| formula | space group | system | theory | result |
|---|---|---|---|---|
| Pt2Al | Pnma | +0.5% biaxial strain in the (100) plane | DFT-r2SCAN | distance from aluminum to the furthest atom in its first coordination sphere 2.918 Å; strain along the (100) plane normal -0.498 % |
| Al2 B6 Cr6 Ga1 | C2/m, no. 12 | +3% biaxial strain in the (100) plane | DFT-r2SCAN | distance from aluminum to the furthest atom in its first coordination sphere 2.323 Å; strain along the (100) plane normal -1.208 % |
| InAl7As7P | Cm | at 6 GPa | DFT-r2SCAN | distance from aluminum to the furthest atom in its first coordination sphere 2.423 Å; dilatation ΔV/V -6.641 % |